compound & symmetry & method & result & experimental value \\
\hline
tetragonal Li$_2$ZnSe$_2$ (lithium zinc selenide) & P-4m2 & r2SCAN+rVV10 & calculated density 4.05 g/cm³; energy above the lowest-energy combination of other phases 38 meV/atom; cohesive energy per atom 3.21 eV atom⁻¹ & - \\
trigonal Hg$_2$GeI$_6$ & P-3m1 & r2SCAN+D4 & calculated density 6.17 g/cm³; energy above the lowest-energy combination of other phases 34 meV/atom & - \\
Sr2CeO4 & Pbam & r²SCAN & calculated density 5.51 g/cm³; cohesive energy per atom 6.04 eV atom⁻¹ & - \\
monoclinic intermetallic Ag$_3$Au$_8$ & C2/m & r²SCAN & calculated density 16.43 g/cm³; energy above the lowest-energy combination of other phases 3 meV/atom; cohesive energy per atom 3.30 eV atom⁻¹; density of states at the Fermi level 0.26 per eV per atom & - \\
hexagonal Ge$_3$Sb$_2$O$_9$ & P6$_3$/m & r²SCAN & calculated density 4.73 g/cm³; energy above the lowest-energy combination of other phases 23 meV/atom; cohesive energy per atom 4.67 eV atom⁻¹ & - \\
orthorhombic tin dioxide & Pbcn & r2SCAN+rVV10 & calculated density 7.00 g/cm³; energy above the lowest-energy combination of other phases 10 meV/atom; cohesive energy per atom 5.00 eV atom⁻¹ & SnO2 (P42/mnm): cohesive energy 330 kcal/mol (atomization energy per formula unit); SnO2 (tetragonal, P42/mnm): density 7 g/cm³ \\
trigonal Ag$_3$TiTaS$_6$ (silver titanium tantalum sulfide) & P3 & r2SCAN+rVV10 & calculated density 5.40 g/cm³; energy above the lowest-energy combination of other phases 70 meV/atom; cohesive energy per atom 4.49 eV atom⁻¹ & - \\
hexagonal HfTa$_2$B$_2$C$_2$ & P-6m2 & PBEsol & calculated density 13.35 g/cm³; energy above the lowest-energy combination of other phases 21 meV/atom; density of states at the Fermi level 0.15 per eV per atom & - \\
orthorhombic intermetallic Ta$_2$Co$_5$Ni & Amm2 & r²SCAN & calculated density 12.54 g/cm³; cohesive energy per atom 5.66 eV atom⁻¹; density of states at the Fermi level 0.342 per eV per atom & - \\
tetragonal intermetallic Ti$_4$MnCu$_3$Cd$_2$ & P4mm & r²SCAN & calculated density 7.23 g/cm³; energy above the lowest-energy combination of other phases 33 meV/atom; cohesive energy per atom 3.68 eV atom⁻¹; density of states at the Fermi level 0.37 per eV per atom & - \\
monoclinic Cu$_5$GaRuV$_6$O$_{23}$ & P2$_1$ & r2SCAN+U+rVV10 & calculated density 4.82 g/cm³; energy above the lowest-energy combination of other phases 143 meV/atom & - \\
rhombohedral intermetallic Pt$_3$In$_5$ & R-3m & r²SCAN & calculated density 11.55 g/cm³; energy above the lowest-energy combination of other phases 22 meV/atom; cohesive energy per atom 4.22 eV atom⁻¹; density of states at the Fermi level 0.36 per eV per atom & - \\
triclinic La$_5$Sc$_3$Ti$_3$O$_{18}$ (lanthanum scandium titanium oxide) & P-1 & r²SCAN & calculated density 5.57 g/cm³; energy above the lowest-energy combination of other phases 29 meV/atom; cohesive energy per atom 7.04 eV atom⁻¹ & - \\
trigonal Zr$_4$C$_3$Te$_2$ & P-3m1 & r²SCAN & calculated density 6.61 g/cm³; cohesive energy per atom 6.52 eV atom⁻¹; density of states at the Fermi level 0.362 per eV per atom & - \\
triclinic Mn$_{15}$Si$_{17}$O$_{48}$ & P1 & r2SCAN+U & calculated density 3.70 g/cm³; energy above the lowest-energy combination of other phases 44 meV/atom & - \\
tetragonal intermetallic TiWCo$_6$ & P4/mmm & r²SCAN & calculated density 10.68 g/cm³; energy above the lowest-energy combination of other phases 94 meV/atom; cohesive energy per atom 5.13 eV atom⁻¹; density of states at the Fermi level 0.51 per eV per atom & - \\
Rb2O2 & P-62m & r²SCAN & calculated density 4.01 g/cm³; energy above the lowest-energy combination of other phases 33 meV/atom; cohesive energy per atom 2.87 eV atom⁻¹ & Rb2O2 (orthorhombic, Immm): density 3.65 g/cm³ \\
ScTaCN & P4/nmm & r²SCAN & calculated density 9.36 g/cm³; energy above the lowest-energy combination of other phases -3 meV/atom; cohesive energy per atom 7.54 eV atom⁻¹; density of states at the Fermi level 0.15 per eV per atom & - \\
tetragonal MgGa$_4$As$_2$S$_4$ & I-42d & r2SCAN+rVV10 & calculated density 3.97 g/cm³; energy above the lowest-energy combination of other phases 54 meV/atom; cohesive energy per atom 3.74 eV atom⁻¹ & - \\
monoclinic Co$_2$SeS$_3$ & P2$_1$ & r²SCAN & calculated density 5.47 g/cm³; energy above the lowest-energy combination of other phases 22 meV/atom; cohesive energy per atom 3.88 eV atom⁻¹; density of states at the Fermi level 0.27 per eV per atom & - \\
orthorhombic Mg$_3$ZnO$_4$ (magnesium zinc oxide) & Pmmm & r²SCAN & calculated density 4.47 g/cm³; energy above the lowest-energy combination of other phases 23 meV/atom; cohesive energy per atom 4.86 eV atom⁻¹ & - \\
tetragonal CsY$_{10}$O$_{10}$ (cesium yttrium oxide) & I4/mmm & r2SCAN+rVV10 & calculated density 3.97 g/cm³; energy above the lowest-energy combination of other phases 74 meV/atom; cohesive energy per atom 6.50 eV atom⁻¹; density of states at the Fermi level 0.33 per eV per atom & - \\
monoclinic Cu$_{16}$Ta$_3$Nb$_{12}$WO$_{48}$ & C2 & r²SCAN & calculated density 5.48 g/cm³; energy above the lowest-energy combination of other phases 51 meV/atom; cohesive energy per atom 5.98 eV atom⁻¹ & - \\
triclinic W$_3$SeF$_{16}$ & P-1 & r2SCAN+rVV10 & calculated density 5.09 g/cm³; energy above the lowest-energy combination of other phases 28 meV/atom; cohesive energy per atom 4.79 eV atom⁻¹ & - \\
cubic Mg$_4$As$_2$Se & Fd-3m & r²SCAN & calculated density 3.15 g/cm³; energy above the lowest-energy combination of other phases 81 meV/atom; cohesive energy per atom 3.07 eV atom⁻¹ & - \\
hexagonal bismuth selenide & P6$_3$mc & r2SCAN+rVV10 & calculated density 7.43 g/cm³; energy above the lowest-energy combination of other phases -73 meV/atom; cohesive energy per atom 3.06 eV atom⁻¹ & Bi2Se3 (R-3m): cohesive energy 2.62 eV per atom (heats of formation); Bi2Se3 (hexagonal, R-3m): density 7.5 g/cm³ (298 K) \\
Rb2CdSnTe4 & I-42m & r2SCAN+rVV10 & calculated density 5.28 g/cm³; energy above the lowest-energy combination of other phases -34 meV/atom; cohesive energy per atom 2.86 eV atom⁻¹ & - \\
CuGe & P213 & r²SCAN & calculated density 7.65 g/cm³; energy above the lowest-energy combination of other phases 307 meV/atom; cohesive energy per atom 3.58 eV atom⁻¹; density of states at the Fermi level 0.30 per eV per atom & - \\
tetragonal Lu$_2$InSi$_2$ (lutetium indium silicide) & P4/mbm & r²SCAN & calculated density 8.57 g/cm³; energy above the lowest-energy combination of other phases 29 meV/atom; cohesive energy per atom 4.73 eV atom⁻¹; density of states at the Fermi level 0.31 per eV per atom & - \\
HoPaO4 & I41/amd & HSE06 & calculated density 10.10 g/cm³; energy above the lowest-energy combination of other phases -149 meV/atom & - \\
HfB2O5 & P21/c & r²SCAN & calculated density 6.87 g/cm³; energy above the lowest-energy combination of other phases -15 meV/atom; cohesive energy per atom 7.14 eV atom⁻¹ & - \\
orthorhombic SrY$_3$O$_5$ (strontium yttrium oxide) & Cmcm & r2SCAN+rVV10 & calculated density 5.48 g/cm³; energy above the lowest-energy combination of other phases 97 meV/atom; cohesive energy per atom 6.76 eV atom⁻¹; density of states at the Fermi level 0.20 per eV per atom & - \\